| Crystal | Space group | System | Functional | Remark | Result |
|---|---|---|---|---|---|
| alpha-Al2O3 | R-3c | C on O's site next to Ca on Al's site, in its lowest form at each charge | HSE06 | the supercell may bias an open shell's anisotropy; its two charges lie on unlike sites or axes; not checked against measurements | defect level E(+1/-1) − Ev, hydrostatic strain with ΔV/V₀ = -1.5% 3.905 eV; defect level E(+1/-1) − Ev, hydrostatic strain with ΔV/V₀ = +1.5% 3.919 eV; thermodynamic transition level ε(+1/-1) relative to the valence band maximum under -2% biaxial strain in the (001) plane 4.016 eV; thermodynamic transition level ε(+1/-1) relative to the valence band maximum under +2% biaxial strain in the (001) plane 3.609 eV; ε(+1/-1) − E_VBM for the lowest-energy orientation under [100] uniaxial stress at -1% strain 3.920 eV; ε(+1/-1) − E_VBM for the lowest-energy orientation under [100] uniaxial stress at +1% strain 3.855 eV |
| zinc-blende GaAs | F-43m | N on As's site next to Si on Ga's site, in its lowest form at each charge | HSE06 | the pair may not be bound | defect level E(+1/-1) − Ev, hydrostatic strain with ΔV/V₀ = -1.5% 1.185 eV; defect level E(+1/-1) − Ev, hydrostatic strain with ΔV/V₀ = +1.5% 1.136 eV; thermodynamic transition level +1/-1 above the valence band edge for -2% biaxial strain on (001), in the most stable defect orientation 1.057 eV; ε(+1/-1) − E_VBM for the lowest-energy orientation under [110] uniaxial stress at -1% strain 1.082 eV; ε(+1/-1) − E_VBM for the lowest-energy orientation under [110] uniaxial stress at +1% strain 1.076 eV |
| monoclinic HfO2 | P21/c | Nb on Hf's site next to Y on Hf's site, in its lowest form at each charge | HSE06 | the supercell may bias an open shell's anisotropy; not checked against measurements | defect level E(+1/0) − Ev, hydrostatic strain with ΔV/V₀ = -1.5% 0.301 eV; defect level E(+1/0) − Ev, hydrostatic strain with ΔV/V₀ = +1.5% 0.309 eV; thermodynamic transition level ε(+1/0) relative to the valence band maximum under -2% biaxial strain in the (001) plane 0.319 eV; thermodynamic transition level ε(+1/0) relative to the valence band maximum under +2% biaxial strain in the (001) plane 0.330 eV; (+1/0) charge transition level above the VBM at -1% strain under uniaxial stress along [100] 0.306 eV; (+1/0) charge transition level above the VBM at +1% strain under uniaxial stress along [100] 0.290 eV |
| diamond (C) | - | oxygen-vacancy complex, in its lowest form at each charge | HSE06 | - | defect level E(+1/0) − Ev, hydrostatic strain with ΔV/V₀ = -1.5% 1.715 eV; defect level E(+1/0) − Ev, hydrostatic strain with ΔV/V₀ = +1.5% 1.741 eV; thermodynamic transition level +1/0 above the valence band edge for +2% biaxial strain on (001), in the most stable defect orientation 1.597 eV; ε(+1/0) − E_VBM for the lowest-energy orientation under [110] uniaxial stress at -1% strain 1.720 eV; ε(+1/0) − E_VBM for the lowest-energy orientation under [110] uniaxial stress at +1% strain 1.684 eV |
| Si2N2O | Cmc21 | B on Si's site next to O on N's site, in its lowest form at each charge | HSE06 | the supercell may bias an open shell's anisotropy; not checked against measurements | defect level E(+1/0) − Ev, hydrostatic strain with ΔV/V₀ = -1.5% 0.038 eV; defect level E(+1/0) − Ev, hydrostatic strain with ΔV/V₀ = +1.5% 0.006 eV; thermodynamic transition level ε(+1/0) relative to the valence band maximum under -2% biaxial strain in the (001) plane 0.126 eV; thermodynamic transition level ε(+1/0) relative to the valence band maximum under +2% biaxial strain in the (001) plane 0.007 eV; (+1/0) charge transition level above the VBM at -1% strain under uniaxial stress along [100] 0.040 eV |
| rhombohedral perovskite LaAlO3 | - | calcium-for-lanthanum substitution next to a hydrogen interstitial, in its lowest form at each charge | HSE06 | rough, as the host's stress is far from linear; the pair may not be bound; not checked against measurements | defect level E(0/-2) − Ev, hydrostatic strain with ΔV/V₀ = -1.5% 4.619 eV; defect level E(0/-2) − Ev, hydrostatic strain with ΔV/V₀ = +1.5% 4.547 eV; thermodynamic transition level ε(0/-2) relative to the valence band maximum under +2% biaxial strain in the (001) plane 4.493 eV |
| zircon-type HfSiO4 | - | aluminum-for-silicon substitution next to a titanium-for-hafnium substitution, in its lowest form at each charge | HSE06 | the supercell may bias an open shell's anisotropy; not checked against measurements | defect level E(+1/0) − Ev, hydrostatic strain with ΔV/V₀ = -1.5% 0.306 eV; defect level E(+1/0) − Ev, hydrostatic strain with ΔV/V₀ = +1.5% 0.320 eV; thermodynamic transition level ε(+1/0) relative to the valence band maximum under -2% biaxial strain in the (001) plane 0.315 eV; thermodynamic transition level ε(+1/0) relative to the valence band maximum under +2% biaxial strain in the (001) plane 0.299 eV; ε(+1/0) − E_VBM for the lowest-energy orientation under [100] uniaxial stress at -1% strain 0.305 eV; ε(+1/0) − E_VBM for the lowest-energy orientation under [100] uniaxial stress at +1% strain 0.305 eV |
| beta-Si3N4 | P63/m | Ge on Si's site next to O on N's site, in its lowest form at each charge | HSE06 | not checked against measurements | defect level E(+1/-1) − Ev, hydrostatic strain with ΔV/V₀ = -1.5% 2.990 eV; defect level E(+1/-1) − Ev, hydrostatic strain with ΔV/V₀ = +1.5% 2.959 eV; thermodynamic transition level ε(+1/-1) relative to the valence band maximum under -2% biaxial strain in the (001) plane 3.060 eV; thermodynamic transition level ε(+1/-1) relative to the valence band maximum under +2% biaxial strain in the (001) plane 2.842 eV; ε(+1/-1) − E_VBM for the lowest-energy orientation under [100] uniaxial stress at -1% strain 2.949 eV; ε(+1/-1) − E_VBM for the lowest-energy orientation under [100] uniaxial stress at +1% strain 2.929 eV |
| 4H-SiC | P63mc | P on Si's site next to a vacancy of Si, in its lowest form at each charge | HSE06 | the spin is unsure; its two charges lie on unlike sites or axes; not checked against measurements | defect level E(0/-1) − Ev, hydrostatic strain with ΔV/V₀ = -1.5% 1.812 eV; defect level E(0/-1) − Ev, hydrostatic strain with ΔV/V₀ = +1.5% 1.779 eV; thermodynamic transition level ε(0/-1) relative to the valence band maximum under -2% biaxial strain in the (001) plane 1.751 eV; thermodynamic transition level ε(0/-1) relative to the valence band maximum under +2% biaxial strain in the (001) plane 1.638 eV; ε(0/-1) − E_VBM for the lowest-energy orientation under [100] uniaxial stress at -1% strain 1.728 eV; ε(0/-1) − E_VBM for the lowest-energy orientation under [100] uniaxial stress at +1% strain 1.745 eV |
| monoclinic ZrO2 | P21/c | chlorine-for-oxygen substitution next to a scandium-for-zirconium substitution, in its lowest form at each charge | HSE06 | its two charges lie on unlike sites or axes; not checked against measurements | defect level E(+2/0) − Ev, hydrostatic strain with ΔV/V₀ = -1.5% 0.912 eV; defect level E(+2/0) − Ev, hydrostatic strain with ΔV/V₀ = +1.5% 0.926 eV; thermodynamic transition level ε(+2/0) relative to the valence band maximum under +2% biaxial strain in the (001) plane 0.882 eV; (+2/0) charge transition level above the VBM at -1% strain under uniaxial stress along [100] 0.931 eV; (+2/0) charge transition level above the VBM at +1% strain under uniaxial stress along [100] 0.915 eV |
| Hf1 O4 Zr1 | Pc | yttrium-for-hafnium substitution next to a hydrogen interstitial, an ordered alloy, in its lowest form at each charge | HSE06 | not checked against measurements | defect level E(0/-2) − Ev, hydrostatic strain with ΔV/V₀ = -1.5% 4.050 eV; defect level E(0/-2) − Ev, hydrostatic strain with ΔV/V₀ = +1.5% 4.019 eV; thermodynamic transition level ε(0/-2) relative to the valence band maximum under -2% biaxial strain in the (001) plane 3.969 eV; thermodynamic transition level ε(0/-2) relative to the valence band maximum under +2% biaxial strain in the (001) plane 4.075 eV; (0/-2) charge transition level above the VBM at -1% strain under uniaxial stress along [100] 3.997 eV; (0/-2) charge transition level above the VBM at +1% strain under uniaxial stress along [100] 4.061 eV |
| 3C-GaP | - | cadmium-for-gallium substitution next to a gallium monovacancy, in its lowest form at each charge | HSE06 | the pair may not be bound; not checked against measurements | defect level E(-3/-4) − Ev, hydrostatic strain with ΔV/V₀ = -1.5% 1.717 eV; defect level E(-3/-4) − Ev, hydrostatic strain with ΔV/V₀ = +1.5% 1.693 eV; thermodynamic transition level -3/-4 above the valence band edge for -2% biaxial strain on (001), in the most stable defect orientation 1.759 eV; thermodynamic transition level -3/-4 above the valence band edge for +2% biaxial strain on (001), in the most stable defect orientation 1.578 eV; ε(-3/-4) − E_VBM for the lowest-energy orientation under [110] uniaxial stress at -1% strain 1.719 eV; ε(-3/-4) − E_VBM for the lowest-energy orientation under [110] uniaxial stress at +1% strain 1.676 eV |